{"formula": "yttrium aluminum nitride (YAl3N4)", "sg": "Cm", "case": "C substituting for N (C_N), an ordered alloy, on the 2a site with 2 Al + 2 Y neighbours at a mean 1.99 Å", "xc": "r2SCAN meta-GGA", "remark": "this charge state isn't settled", "distance from the C atom to its nearest neighbour, Al (charge -1) [Å]": 1.89, "displacement of the C atom from the lattice site (charge -1) [Å]": 0.13}